Calculated properties

When the Ti_Al–Si_Al pair in wurtzite aluminum nitride (charge +1, spin 1/2, about C1 symmetry, nucleus: N with 3 Al at 1.87 to 1.88 Å and 1 Ti at 2.06 Å, 2.06 Å from the atom with the most spin) is calculated with HSE06, the smallest-magnitude principal value of the ¹⁴N hyperfine tensor is -0.45 MHz, the principal component of A(¹⁴N) with the second-largest magnitude is -4.01 MHz, the A(¹⁴N) principal value (largest in magnitude) is -4.44 MHz and the core-polarization contribution to the ¹⁴N isotropic hyperfine coupling constant is -0.35 MHz.